Calculated properties

When an ordered alloy formed by replacing 1 out of every 16 Ge atoms with Al in germanium (Ge) (space group Fd-3m, No. 227) (neutral Ge15Al cell of symmetry F-43m, in shear on (111) along [11-2], other stresses relaxed) is calculated with DFT-r2SCAN, the true shear stress (at 21% shear strain) is 5.67 GPa, the true shear stress (at 24.5% shear strain) is 5.99 GPa, the true shear stress (at 28% shear strain) is 6.09 GPa, the true shear stress (at 31.5% shear strain) is 6.09 GPa and the true shear stress (at 35% shear strain) is 5.96 GPa.

When SiFI2 adsorbed on the Si-terminated Mo5Si3(110) surface is calculated with r²SCAN+rVV10//rev-vdW-DF2 (remark: the same calculation in rev-vdW-DF2 missed its lab check), the formation energy (against HF(g), SiH4(g), HI(g) and H2(g)) is -4.05 eV.

When perovskite SrTiO3 with 4 Ba for Sr in 8 formula units (one quasi-random cell, (110) film at 0% biaxial strain, space group Cc, pseudocubic axes a ≤ b, single domain at 0 K and fixed strain) is calculated with r²SCAN+rVV10 with PBEsol's Born charges and ε∞ (remark: this method missed its lab check; functionals disagree over twofold along one direction; for one orientation of the dopants; the cell is polar, so this may be a frozen ferroelectric's response; omits the quantum motion that keeps real SrTiO3 non-polar), the lowest principal static permittivity is 58.7, the middle principal static permittivity is 127 and the highest principal static permittivity is 129.

We ran r²SCAN on HSE06 geometries on La on Hf's site next to Mg on Hf's site in HfZrO4 (space group Pc) (polar orthorhombic phase, Hf and Zr in alternate (001) planes, charge 0, spin 1/2, about C1 symmetry) (remark: a lower, rearranged state exists) and found that its net spin on all the Hf atoms is -0.01 electrons, its net spin on all the La atoms is 0.00 electrons, its net spin on all the Mg atoms is 0.00 electrons, its net spin on all the O atoms is 1.03 electrons and its net spin on all the Zr atoms is -0.02 electrons.

When an O atom (bonded to 3 In and 1 Ga; 2.56 Å from the defect) at an O vacancy (charge 0; the missing O was bonded to 2 In and 1 Ga; nearest metals Ga at 1.7 Å, In at 1.9 Å, In at 2.4 Å, In at 3.0 Å and Ga at 3.1 Å) in In-Ga-O in the amorphous phase (In:Ga at. ratio 2:1) is calculated with LAK on r²SCAN geometries (remark: such values missed their lab check; a learned potential made the glass), the quadrupole coupling C_Q of ¹⁷O is 1.60 MHz.

When an H atom (neighbours Ga at 1.53 Å (which has 3 O); nearest O at 2.33 and 2.36 Å) at an O vacancy holding one H (charge 0; as H on metal; the missing O was bonded to 2 In and 2 Ga; nearest metals Ga at 2.0 Å, In at 2.1 Å, Ga at 2.2 Å, In at 2.2 Å and Zn at 3.4 Å) in amorphous In-Ga-Zn oxide (In:Ga:Zn = 2:3:1) is calculated with DFT-r2SCAN (remark: a learned potential made the glass; it may ionize in a larger cell; this form is never the stable one in HSE06), the net s spin on the atom (in its PAW sphere) is 0.016 electrons.

We ran r²SCAN+rVV10 on Ni incorporated on the Mg sublattice (Ni_{Mg}) in ordered Mg0.75Cd0.25Te (space group P-43m, No. 215) (an ordered alloy) and found that its Bader charge of the Ni atom (defect charge +1) is 0.45 e, its Bader charge of the Ni atom (defect charge 0) is 0.50 e and its Bader charge of the Ni atom (defect charge -1) is 0.27 e.

We ran r²SCAN molecular dynamics on the recoil ejection of H from the surface of siloxane-reconstructed bare α-quartz SiO2(0001) after addition of HCl at 3.5 nm⁻² (kick along the outward normal to the H atom, which has 1 H-O bond to the surface and is outermost, 1.44 nm² cell at 0 K, one trajectory after a recoil of 5.906 eV) and found that its force pulling the H back (at 1.73 fs) is 6.06 eV/Å, its force pulling the H back (at 4.29 fs) is 2.91 eV/Å, its force pulling the H back (at 9.49 fs) is 0.42 eV/Å, its force pulling the H back (at 16.7 fs) is 0.00 eV/Å and its force pulling the H back (at 23.25 fs) is 0.01 eV/Å.

When the gas-phase dissociative ionization e⁻ + LaH(NEtMe)2 → La(NEtMe)2⁺ (rearranged) + H + 2 e⁻ is calculated with ωB97M-V//ωB97X-D3(BJ) (remark: not checked against measurements), the thermochemical threshold energy at 0 K is 7.41 eV.

When TS2 for the aqueous acid hydrolysis of the Si-N bond in the Si(NH2)2(OH)-NHSiH3 silicon nitride cluster by H3O⁺ (6 further explicit waters, etchant at 1 mol/L, associative path; at this point: 2 H transfers) is calculated with ωB97M-V/SMD//B3LYP-D4, the Si-N Wiberg bond order (bond to the leaving group) is 0.77, the intrinsic atomic orbital charge on the central Si is 1.77 e and the intrinsic atomic orbital charge on the leaving N is -1.19 e.

We ran r²SCAN-D4//ωB97X-D3(BJ) on the gas-phase dissociative ionization e⁻ + VH(vinyl)3 → VH(vinyl)2 + C2H3⁺ + 2 e⁻ (remark: not checked against measurements) and found that its thermochemical threshold energy at 0 K is 11.00 eV.

When a Ga atom (bonded to 4 O; 3.82 Å from the defect) at an O vacancy holding one H (charge +1; as H on metal; the missing O was bonded to 3 Ga; nearest metals Ga at 1.7 Å, Ga at 2.1 Å, Ga at 2.2 Å, Ga at 3.4 Å and Ga at 3.6 Å) in In-Ga-O in the amorphous phase (In:Ga at. ratio 1:5) is calculated with LAK on r²SCAN geometries (remark: such values missed their lab check; a learned potential made the glass; the structure isn't a minimum in HSE06), the quadrupole coupling C_Q of ⁷¹Ga is 25.1 MHz.

When a C atom (bonded to 3 H and C) of intact adsorbed EtOH on beta-Ga2O3 (010) (clean surface) (coverage 0.73 per nm²) is calculated with HSE06 ΔSCF on r²SCAN+rVV10 geometries (remark: its lab check passed, but had no case like this; the surface is metastable, as it has a lower form), the core-level C 1s binding energy (from the vacuum level of the adsorbate-free surface, calibrated to one measured line) is 290.90 eV.

We ran r²SCAN+rVV10 on the band of the antisymmetric Mo-F stretch of F bonded to Mo (one mode per cell) at the reacting site after the step MoF6 → MoF5* + F* on bare α-Al2O3(0001) slab (1.4 nm² cell) (remark: the product may have lower forms; less sure, as it couples to atoms that were held) and found that its share of the named motion in the band is 61 %.

When the reactant complex of the gas-phase protolysis Rh(hfac)(CO)2 + (CH3)2NNH2 → Rh(CH3N(CH3)NH)(CO)2 + Hhfac (singlet; Hhfac: hexafluoroacetylacetone (enol), hfac: hexafluoroacetylacetonate) is calculated with ωB97X-D3(BJ), the H-O distance (bond that the reaction forms) is 2.11 Å and the H-O Mayer bond order (bond that the reaction forms) is 0.00.

We ran DFT-r2SCAN on Ti replacing W at the (103)[010] STGB in C11b WSi2 (substituting for W 2.0 Å from the boundary plane, one solute atom per 1.00 nm²) (remark: not checked against measurements) and found that its segregation energy from a substitutional site in bulk WSi2 (negative if bound) is -0.37 eV.

We ran r²SCAN with half a core hole on an O atom (neighbours Zn at 1.90 Å (which has 4 O), Zn at 1.92 Å (4 O), Zn at 2.00 Å (3 O), Zn at 2.00 Å (4 O); 2.61 Å from the defect) at an O vacancy (charge 0; the missing O was bonded to 4 Zn; nearest metals Zn at 1.6 Å, Zn at 1.7 Å, Zn at 1.8 Å, Zn at 2.5 Å and In at 3.0 Å) in In-Zn-O in the amorphous phase (In:Zn at. ratio 1:5) (remark: such values missed their lab check; a learned potential made the glass; it may ionize in a larger cell) and found that its shift of the onset of the O K-edge absorption (relative to the same atom without the defect) is 0.00 eV and its shift of the centroid of the O K-edge absorption (relative to the same atom without the defect) is -0.24 eV.

When the reaction NH2* + H* → NH* + H2(g) (elimination from an adsorbed fragment; the group's H leaves with the other site's H, and its N atom bonds to that site) at two bonded surface atoms (In-NH2 and N-H) on otherwise clean InN(10-10) (1.61 nm² cell) is calculated with HSE06-D3(BJ)//r²SCAN+rVV10 (remark: not checked against measurements; the surface rearranged as it relaxed), the reaction energy (to the separated products) is 4.12 eV, the reaction energy (to the adsorbed products, before desorption) is 3.98 eV and the desorption energy of the gaseous product is 0.14 eV.

We ran HSE06 on r²SCAN geometries on Zn_Ga at the Ga core of the 30° Shockley partial dislocation in gallium phosphide (GaP) (space group F-43m, No. 216) (Burgers vector 1/6⟨112⟩, line along ⟨110⟩, glide plane (111), core structure: glide set, with its core atoms paired along the line, one defect per 15.4 Å of line) (remark: the same calculation in r2SCAN missed its lab check in Si; only the best place tried, as it's hardly bound or is repelled; includes the potential of a charged line, which depends on the cell) and found that its binding energy to the dislocation (positive if they attract, Fermi level at mid-gap, charge +1 at the core and -1 in the bulk) is 0.19 eV.

When interstitial Au in 2H-MoSe2 (space group P63/mmc) is calculated with DFT-HSE06 (remark: a lower state may be missing; a further charge may be stable; this method missed its lab check), the highest stable charge is 1 e and the lowest stable charge is -1 e.

When the product complex of the gas-phase protolysis Rh(EtCp)(CO)2 + HBr → RhBr(CO)2 + EtCpH (singlet; EtCpH: 1-ethylcyclopentadiene) is calculated with ωB97M-V//ωB97X-D3(BJ) (remark: not checked against measurements), the enthalpy at 298 K relative to the separated reactants is -44.2 kJ/mol.

When an anatase TiO2 supercell of 16 formula units with 1 Ti replaced by La and 1 Li added interstitially (lowest arrangement found, stress-free, space group P1) is calculated with HSE06 on r²SCAN+rVV10 geometries (remark: not checked against measurements), the theoretical band gap is 3.6 eV.

We ran HSE06 at r²SCAN's lattice on the H–H complex (H_{i}–H_{i}) in α-tin monoxide (space group P4/nmm, No. 129) (charge 0, C4v symmetry, local vibrational mode: the 2nd highest of 3, mainly a rattling of the whole H2 molecule) (remark: rough, as the stretch pulls hard on its neighbours) and found that its harmonic wavenumber is 868 cm-1.

When the O–H complex (O_{C}–H_{i}) in 4H-silicon carbide (space group P6_3mc, No. 186) (on the quasi-cubic site of C, net spin 1 μB at charge 0 and 0 μB at charge -1, in a metastable form at charge 0) is calculated with DFT-HSE06 (remark: one vibration describes it poorly; from an extrapolated curve; such barriers missed their lab check, and real ones can be far lower), the Marcus capture barrier (electron capture at charge 0) is 0.17 eV and the Marcus capture barrier (hole capture at charge -1) is 0.69 eV.

We ran LDA on r²SCAN+rVV10 geometries on a freestanding ZrO2 membrane with (010) faces and 8 cation layers, derived from the centrosymmetric Pbcn polymorph (indexed on a 5.0 × 5.6 × 5.2 Å cell, bare) (remark: not checked against measurements; the Pbcn crystal isn't quite a minimum; it may have no barrier to the lower form; only metastable) and found that its surface energy (mean of both faces) is 2.6 J/m2 and its energy relative to the bulk monoclinic (P21/c) phase is 736.0 meV per cation.

When CHCHCH* → CHCHC* + H* on the Al-terminated NiAl(100) surface is calculated with RPBE//rev-vdW-DF2 (remark: not checked against measurements), the reaction energy (each species adsorbed separately) is 1.14 eV.

When the reaction N(surface) + 3 HBr(g) → 3 Br(surface) + NH3(g) on rearranged bare β-Si3N4(0001) after 3-for-1 replacement of nitrogen by bromine (0.7 N replaced per nm²) (1.50 nm² cell) is calculated with rev-vdW-DF2//r²SCAN+rVV10 (remark: not checked against measurements; a rebuilt layer, which a real surface needn't reach; its edge-sharing tetrahedra may be unusually reactive), the mean reaction energy (from zero up to this coverage) is -5.75 eV.

When a C atom (bonded to 3 C) of intact adsorbed Pt(MeCp)Me3 on amorphous InGaZnO4 with 6.9 OH per nm² (coverage 0.86 per nm²) is calculated with PBEsol ΔSCF on r²SCAN+rVV10 geometries (remark: not checked against measurements; one small patch, and a learned potential made the glass; the surface is metastable, as it has a lower form; partly dissociated, with a bond stretched by over 18%; a bond of the surface opens), the core-level C 1s binding-energy shift (relative to C bonded to 3 C and Pt in gaseous Pt(MeCp)Me3) is -1.71 eV.

When the gas-phase conversion of SiHCl3 to PH2SiHCl2 via protonolysis by PH3 with release of HCl is calculated with transition-state theory with Eckart tunneling on ωB97M-V//ωB97X-D3(BJ) (remark: this method missed its lab check on rates), the log10 of the reaction probability per collision (100 °C, high-pressure limit) is -27.9, the log10 of the reaction probability per collision (200 °C, high-pressure limit) is -22.8, the log10 of the reaction probability per collision (300 °C, high-pressure limit) is -19.5 and the log10 of the reaction probability per collision (400 °C, high-pressure limit) is -17.1.

We ran r²SCAN with half a core hole on an O atom (neighbours Zn at 1.86 Å (which has 4 O), In at 2.04 Å (6 O), In at 2.05 Å (5 O)) in amorphous In-Ga-Zn oxide (In:Ga:Zn = 4:2:3) (defect-free, quenched sample 6, 1 eV broadening, energy scale calibrated to ZnO's measured peak) (remark: such values missed their lab check; a learned potential made the glass) and found that its onset of the O K-edge absorption (where the cross-section reaches 0.25 Mb) is 531.70 eV, its centroid of the O K-edge absorption (over 528 to 548 eV) is 538.56 eV, its peak energy of the O K-edge absorption (1st of 4 peaks) is 533.9 eV, its peak energy of the O K-edge absorption (2nd of 4 peaks) is 535.9 eV, its peak energy of the O K-edge absorption (3rd of 4 peaks) is 538.2 eV and its peak energy of the O K-edge absorption (4th of 4 peaks) is 541.9 eV.

We ran HSE06 ΔSCF on r²SCAN+rVV10 geometries on a surface O atom (bonded to 3 Hf, and to Ta of the adsorbate; 1.3 Å below the adsorbate-free surface's top heavy atom) beside the adsorbed product of the step O-H* + Ta(NtBu)(NEt2)3 → O-Ta(NtBu)(NEt2)2* + HNEt2 on hydroxylated monoclinic HfO2(-111), with 2.3 terminal OH and 2.3 bridging OH per nm² (coverage 0.76 per nm²) (remark: its lab check passed, but had no case like this; the product may have lower forms) and found that its core-level O 1s binding energy (from the vacuum level of the adsorbate-free surface, calibrated to one measured line) is 535.23 eV and its core-level O 1s binding-energy shift (relative to the substrate's own line) is 0.04 eV.

When N2H4 on N(CH3)2-precovered Mo(110) (2.7 N(CH3)2/nm²) (1.12 nm² cell) is calculated with rev-vdW-DF2, the shortest bond from adsorbate N to surface Mo is 2.29 Å, the N-H bond length within the adsorbate is 1.03 Å and the N-N bond length within the adsorbate is 1.46 Å.